According to r2SCAN meta-GGA, orthorhombic ordered BaIn₀.₇₅Ga₀.₂₅ (space group Pmm2) has a mean Bader charge (Ba) of 1.15 e, a mean Bader charge (In) of -1.14 e and a mean Bader charge (Ga) of -1.17 e. At the r2SCAN+rVV10 level, orthorhombic CaYAgTe₃ (space group Pnma) shows a mean Bader charge (Ag) of -0.02 e, a mean Bader charge (Ca) of 1.49 e, a mean Bader charge (Y) of 1.85 e and a mean Bader charge (Te) of -1.11 e. According to r2SCAN+rVV10, orthorhombic Ba₇SeS₅ (space group Cmcm) has a mean Bader charge (Ba) of 1.32 e, a mean Bader charge (Se) of -1.50 e and a mean Bader charge (S) of -1.51 e. According to r2SCAN meta-GGA, Sc3Au4Zn2 (space group C2/m) has a mean Bader charge (Sc) of 1.67 e, a mean Bader charge (Au) of -1.29 e and a mean Bader charge (Zn) of 0.08 e. At the r2SCAN+U level, monoclinic BaFe₂F₈ (space group C2) shows a mean Bader charge (Ba) of 1.78 e, a mean Bader charge (Fe) of 2.15 e and a mean Bader charge (F) of -0.76 e. According to r2SCAN+rVV10, orthorhombic Sr₂AgTe₃ (space group Cmcm) has a mean Bader charge (Ag) of 0.00 e, a mean Bader charge (Sr) of 1.48 e and a mean Bader charge (Te) of -0.98 e. According to r2SCAN meta-GGA, monoclinic Yb₂Cd(BO₃)₂ (space group C2/m) has a mean Bader charge (Yb) of 1.69 e, a mean Bader charge (Cd) of 1.30 e, a mean Bader charge (B) of 2.39 e and a mean Bader charge (O) of -1.57 e. At the r2SCAN meta-GGA level, CrNi5 (space group Cmmm) shows a mean Bader charge (Cr) of 0.86 e and a mean Bader charge (Ni) of -0.17 e. At the r2SCAN meta-GGA level, Sc2Ni2Al (space group C2/c) shows a mean Bader charge (Sc) of 1.50 e, a mean Bader charge (Ni) of -1.84 e and a mean Bader charge (Al) of 0.67 e. According to r2SCAN meta-GGA, orthorhombic HfPd₂Ga₂ (space group Pmmn) has a mean Bader charge (Hf) of 1.55 e, a mean Bader charge (Pd) of -0.88 e and a mean Bader charge (Ga) of 0.10 e. At the r2SCAN meta-GGA level, Ba2TiPoO6 (space group Fm-3m) shows a mean Bader charge (Ba) of 1.59 e, a mean Bader charge (Ti) of 2.33 e, a mean Bader charge (Po) of 2.39 e and a mean Bader charge (O) of -1.32 e. At the r2SCAN meta-GGA level, tetragonal Sc₅Al (space group P4/mmm) shows a mean Bader charge (Al) of -1.71 e.